Within r2SCAN+rVV10, the (100) surface of Co3Pd (I4/mmm) (3.6 Å film) is found to have a work function of 4.63 eV.

Within DFT (r2SCAN), hexagonal Zr₄SiC₂P(112̄0) (No. 187) (8.4 Å thick film) is found to have a density of states within about 0.2 eV of the Fermi level of 0.323 states/eV per atom.

Fe substituting for Ti in α-Ti (P63/mmc) (1 in 36) was studied in DFT (r2SCAN), where its substitution energy equals 0.48 eV.

Substitutional Cd on the In site (Cd_In) in cubic Ba₂RuInO₆ (No. 225) (1/4 substitution) was studied in PBE0 (remark: not the ground state), where its computed widest gap near the Fermi level equals 1.946 eV, its computed gap between filled and empty levels equals 0.000 eV, its net spin moment of the cell equals 11 μB and its largest spin moment on one atom equals 2.131 μB.